Formula & Case & Method & Remark & Result \\
\hline
methylated a-SiO$_{2}$ (SiOCH model) with 2.8 Si-CH$_{3}$ and 1.4 OH per nm² & reaction O-H* + Co(iPr-amd)2 → O-Co(iPr-amd)* + HiPr-amd (Co(iPr-amd)2 = bis(N,N'-diisopropylacetamidinato)cobalt), 1.45 nm² of surface per supercell & r²SCAN+rVV10 & one patch of a glass that a learned potential made; the slab may have a lower form & atoms-in-molecules (AIM) charge of the reacting O atom at the transition state -1.54 e; atoms-in-molecules (AIM) charge of the reacting H atom at the transition state 0.62 e; atoms-in-molecules (AIM) charge of the reacting Co atom at the transition state 1.23 e \\
a-HfO$_{2}$ with an OH site density of 6.7 sites/nm² & reaction Hf(NMe2)4 → HfC8H24N4(H)* (in which the surface's O-H bond parts, with what it took from the surface in brackets; Hf(NMe2)4 = tetrakis(dimethylamido)hafnium) at a full inhibitor layer of butyl(dimethylamino)dimethylsilane (bound by SiMe2(nBu)(NMe2) + H* → SiC6H15* + C2H7N; 2.5 per nm²), less one molecule per cell,, 1.19 nm² of surface per supercell & r²SCAN+rVV10 & one patch of a glass that a learned potential made & atoms-in-molecules (AIM) charge of the reacting O atom at the transition state -1.33 e; atoms-in-molecules (AIM) charge of the reacting H atom at the transition state 0.55 e; atoms-in-molecules (AIM) charge of the reacting N atom at the transition state -1.26 e \\
a-Al$_{2}$O$_{3}$ with an OH site density of 7.2 sites/nm² & reaction Mo(CO)6 → Mo(CO)5* + CO at a full inhibitor layer of trimethoxy(phenyl)silane (bound by SiPh(OMe)3 + H* → SiC8H11O2* + CH4O; 1.8 per nm²), less one molecule per cell,, 1.11 nm² of surface per supercell & r²SCAN+rVV10 & one patch of a glass that a learned potential made; the slab has a lower form & atoms-in-molecules (AIM) charge of the reacting O atom at the transition state -1.40 e; atoms-in-molecules (AIM) charge of the reacting Mo atom at the transition state 1.51 e; atoms-in-molecules (AIM) charge of the reacting C atom at the transition state 1.16 e \\
bare TiN(100) & reaction [CH3O]* + Ru(chd)(CO)3 → [CH3O]Ru(chd)(CO)2* + CO (Ru(chd)(CO)3 = tricarbonyl(1,3-cyclohexadiene)ruthenium) at a full inhibitor layer of trimethoxy(propyl)silane (bound by Si(nPr)(OMe)3 → SiC5H13O2* + CH3O*; 1.7 per nm²), less one molecule per cell,, 1.78 nm² cell & r²SCAN+rVV10 & a spectator ligand has slipped on or left its metal & atoms-in-molecules (AIM) charge of the reacting O atom at the transition state -1.19 e; atoms-in-molecules (AIM) charge of the reacting Ru atom at the transition state 0.95 e; atoms-in-molecules (AIM) charge of the reacting C atom at the transition state 1.16 e \\